Simulation summary

- untwisted (0°) bilayer of HfSe$_{2}$ atop ZrSe$_{2}$ with the stacking sequence AbC AbC, stacking listed bottom to top, anions in uppercase, layers strained to a common in-plane lattice constant: DFT-LDA (remark: not checked against measurements; rough, as the gap is nearly or fully closed) E$_{v}$ vs. top-surface vacuum level -5.543 eV, CBM energy referenced to the top-surface vacuum level -5.407 eV